Simulation summary

Q: What does rev-vdW-DF2 give for subsurface F interstitial in Mo(100) (fluorine overlayer of 10.1 atoms/nm² (8 per cell), most loosely bound atom at its most stable interstitial site within a depth of 2.15 Å, others left adsorbed)?
A: The largest displacement of a host atom (in the cell, from all its F atoms together) is 1.36 Å and the strain energy of the host lattice (in the cell, from all its F atoms together) is 2.87 eV.